Computed values

formula & system & method & remark & result \\
\hline
hydrolysis of the Si–O bond of Si(OH)2–O in the cyclic cluster Si(OH)2O(SiH2O) modelling strained SiO2, in aqueous solution & 3 additional explicit water molecules, pure water, associative mechanism & DLPNO-CCSD(T)/CBS//B3LYP-D4 plus ωB97M-V/SMD solvation & this method missed its lab check; no saddle was found, so a constrained structure stands in for it & Gibbs free energy change from the isolated reactants to transition state 3 (silicon–oxygen bond scission) at 25 °C 39.2 kJ/mol \\
the aqueous cleavage of the Zr-O bond of ZrF3-OSi(OH)3 (a cluster model of a silicate of Zr) by HF2⁻ & 3 further explicit waters, etchant at 1 mol/L, a path on which the metal first binds the new group & r²SCAN-D4/SMD//B3LYP-D4 & this method missed its lab check; in ωB97M-V/SMD it lies below a neighboring minimum, so is no barrier from that side; includes the metal's uptake of water; the metal may hold too few waters; forms with a further bridge, which can be much lower, were left out & TS3 free energy referenced to the free reactants (H transfer, 25 °C) -130.6 kJ/mol \\
HCl-mediated splitting of the Hf–O bond in the Hf(OH)3-OSi(OH)3 cluster model of hafnium silicate in aqueous media & microsolvated by 3 additional H2O, c(preassociated etchant) = 1 mol/L, entering ligand first adds to the metal center & PBE0-D3(BJ)/SMD//B3LYP-D4 & this method missed its lab check; includes the metal's uptake of water; the metal may hold too few waters; forms with a further bridge, which can be much lower, were left out & Gibbs free energy change from the isolated reactants to transition state 3 (hafnium–oxygen bond scission) at 25 °C -1.9 kJ/mol \\
NH3-assisted hydrolysis of the Si–Si bond in the silicon cluster model Si(SiH3)2F-SiH3 in aqueous solution & plus 3 explicit H2O, etchant conc. 1 M, proceeding associatively & ωB97M-V/C-PCM//B3LYP-D4 & this method missed its lab check; in ωB97M-V/SMD it lies below a neighboring minimum, so is no barrier from that side & TS3 free energy referenced to the free reactants (H transfer, 25 °C) 52.0 kJ/mol \\
Si–Si bond-breaking reaction between OH⁻ and SiF3-Si(SiH3)(GeH3)2, a cluster model for SiGe, in water & plus 3 explicit H2O, etchant conc. 1 M, proceeding associatively & ωB97M-V/SMD//B3LYP-D4 & this method missed its lab check; in ωB97M-V/SMD it lies below a neighboring minimum, so is no barrier from that side & TS3 free energy referenced to the free reactants (H transfer, 25 °C) -37.7 kJ/mol \\
the aqueous cleavage of the Si-N bond of Si(NH2)2(OH)-NHSiH3 (a cluster model of silicon nitride) by water & 2 further explicit waters, in pure water, associative path & r²SCAN-D4/SMD//B3LYP-D4 & this method missed its lab check; in ωB97M-V/SMD it lies below a neighboring minimum, so is no barrier from that side & TS3 free energy referenced to the free reactants (H transfer, 25 °C) 13.7 kJ/mol \\
the aqueous cleavage of the Ge-Ge bond of Ge(OH)F2-GeH3 (a cluster model of germanium) by water & 3 further explicit waters, in pure water, associative path & ωB97M-V/SMD//B3LYP-D4 & this method missed its lab check; in ωB97M-V/SMD it lies below a neighboring minimum, so is no barrier from that side & TS3 free energy referenced to the free reactants (H transfer, 25 °C) 175.2 kJ/mol \\
breaking of the Ga-P bond in a cluster model of GaP, Ga(OH)2(H2O)-PH2, on reaction with H3PO4 in the aqueous phase & no further explicit waters, etchant at 1 mol/L, a path on which the metal first binds the new group & ωB97M-V/SMD//B3LYP-D4 & this method missed its lab check; no saddle was found, so a constrained structure stands in for it; in ωB97M-V/SMD it lies below a neighboring minimum, so is no barrier from that side; includes the metal's uptake of water; the metal may hold too few waters & Gibbs free energy change from the isolated reactants to transition state 3 (gallium–phosphorus bond scission) at 25 °C -26.3 kJ/mol \\
the aqueous cleavage of the Si-N bond of Si(OH)3-NHSiH3 (a cluster model of silicon nitride) by OH⁻ & 6 further explicit waters, etchant at 1 mol/L, associative path & LC-ωPBE-D3(BJ)/SMD//B3LYP-D4 & this method missed its lab check; in ωB97M-V/SMD it lies below a neighboring minimum, so is no barrier from that side & Gibbs free energy change from the isolated reactants to transition state 3 (silicon–nitrogen bond scission) at 25 °C 14.8 kJ/mol \\
the aqueous cleavage of the Al-P bond of Al(OH)2(H2O)-PH2 (a cluster model of AlP) by HBr & 3 further explicit waters, etchant at 1 mol/L, its parts already together, a path on which the metal first binds the new group & ωB97M-V/SMD//B3LYP-D4 & this method missed its lab check; in ωB97M-V/SMD it lies below a neighboring minimum, so is no barrier from that side; includes the metal's uptake of water; the metal may hold too few waters & Gibbs free energy change from the isolated reactants to transition state 3 (aluminum–phosphorus bond scission) at 25 °C -61.9 kJ/mol \\
HCl-mediated splitting of the Ti–O bond in the TiF3-OSi(OH)3 cluster model of titanium silicate in aqueous media & microsolvated by 3 additional H2O, c(preassociated etchant) = 1 mol/L, entering ligand first adds to the metal center & PBE0-D3(BJ)/SMD//B3LYP-D4 & this method missed its lab check; no saddle was found, so a constrained structure stands in for it; includes the metal's uptake of water; the metal may hold too few waters; forms with a further bridge, which can be much lower, were left out & Gibbs free energy change from the isolated reactants to transition state 3 (titanium–oxygen bond scission) at 25 °C 13.0 kJ/mol \\
aqueous cleavage of the Si-O bond of Si(OSi(OH)3)F2-OSi(OH)3 (a cluster model of SiO2) by HF2⁻ & plus 3 explicit H2O, etchant conc. 1 M, proceeding associatively & ωB97M-V/C-PCM//B3LYP-D4 & this method missed its lab check; in ωB97M-V/SMD it lies below a neighboring minimum, so is no barrier from that side & TS3 free energy referenced to the free reactants (H transfer, 25 °C) -5.2 kJ/mol \\
Si–N bond cleavage by aqueous OH⁻ in the silicon nitride cluster model Si(NH2)2(OH)-NHSiH3 & plus 4 explicit H2O, etchant conc. 1 M, proceeding associatively & LC-ωPBE-D3(BJ)/SMD//B3LYP-D4 & this method missed its lab check; in ωB97M-V/SMD it lies below a neighboring minimum, so is no barrier from that side & TS3 free energy referenced to the free reactants (H transfer, 25 °C) 43.3 kJ/mol; free energy of the H-transfer transition state TS4 relative to the isolated reactants at 25 °C 39.6 kJ/mol; free energy ΔG at 25 °C of transition state 5 (transfer of hydrogen) relative to the free reactants 24.8 kJ/mol \\
the aqueous cleavage of the Si-N bond of Si(NH2)F2-NHSiH3 (a cluster model of silicon nitride) by two HF & 3 further explicit waters, etchant at 1 mol/L, its parts already together, associative path & ωB97M-V/C-PCM//B3LYP-D4 & this method missed its lab check; in ωB97M-V/SMD it lies below a neighboring minimum, so is no barrier from that side & relative free energy of TS3 (2 H transfers, 25 °C, isolated reactants = 0) -39.8 kJ/mol \\
aqueous acid attack by H3O⁺ on cluster-modeled SiO2 (Si(OSiH3)F2-OSiH3) with hydrolytic Si-O bond rupture & plus 2 explicit H2O, etchant conc. 1 M, proceeding associatively & PBE0-D3(BJ)/SMD//B3LYP-D4 & this method missed its lab check; probably too high, as the hydronium must stay beside the bond & ΔG(TS3, Si–O cleavage + H transfer) vs. separated reactants at 25 °C 88.2 kJ/mol; Gibbs free energy of the product complex relative to the separated reactants at 25 °C 48.5 kJ/mol \\
breaking of the Si-O bond in a cluster model of SiO2, Si(OH)2F-OSiH3, on reaction with H3PO4 in the aqueous phase & plus 2 explicit H2O, etchant conc. 1 M, proceeding associatively & ωB97M-V/C-PCM//B3LYP-D4 & this method missed its lab check; in ωB97M-V/SMD it lies below a neighboring minimum, so is no barrier from that side & Gibbs free energy change from the isolated reactants to transition state 3 (silicon–oxygen bond scission) at 25 °C 49.0 kJ/mol \\
SiF2-Si + NH2O⁻ reaction in water (Si–Si cleavage, (100)-like edge of the H-capped Si10 cage) & plus 3 explicit H2O, etchant conc. 1 M, proceeding associatively & ωB97M-V/C-PCM//B3LYP-D4 & this method missed its lab check; in ωB97M-V/SMD it lies below a neighboring minimum, so is no barrier from that side & TS3 free energy referenced to the free reactants (H transfer, 25 °C) -33.9 kJ/mol \\
aqueous Si(SiH3)3-H + OH⁻ reaction (Si-H cleavage, Si cluster model) & plus 2 explicit H2O, etchant conc. 1 M, proceeding associatively & r²SCAN-D4/SMD//B3LYP-D4 & this method missed its lab check; in ωB97M-V/SMD it lies below a neighboring minimum, so is no barrier from that side & TS3 free energy referenced to the free reactants (H transfer, 25 °C) 35.2 kJ/mol \\
aqueous cleavage of the Si-O bond of SiF-O at a corner of the cube Si8O12, whose other corners bear H (a cluster model of SiO2) by HF2⁻ & plus 3 explicit H2O, etchant conc. 1 M, proceeding associatively & r²SCAN-D4/SMD//B3LYP-D4 & this method missed its lab check; in ωB97M-V/SMD it lies below a neighboring minimum, so is no barrier from that side & TS3 free energy referenced to the free reactants (H transfer, 25 °C) 18.5 kJ/mol \\
the aqueous cleavage of the Si-N bond of Si(OSi(OH)3)(OH)2-NHSiH3 (a cluster model of nitride with silica on it) by water (helped by NH3) & 3 further explicit waters, etchant at 1 mol/L, associative path & ωB97M-V/C-PCM//B3LYP-D4 & this method missed its lab check; in ωB97M-V/SMD it lies below a neighboring minimum, so is no barrier from that side & Gibbs free energy change from the isolated reactants to transition state 3 (silicon–nitrogen bond scission) at 25 °C 19.4 kJ/mol \\
H3PO4-induced splitting of the Si–N bond in a water-solvated silicon nitride cluster (Si(NH2)3-NH2) & plus 4 explicit H2O, etchant conc. 1 M, proceeding associatively & LC-ωPBE-D3(BJ)/SMD//B3LYP-D4 & this method missed its lab check; in ωB97M-V/SMD it lies below a neighboring minimum, so is no barrier from that side & TS3 free energy referenced to the free reactants (H transfer, 25 °C) -82.3 kJ/mol \\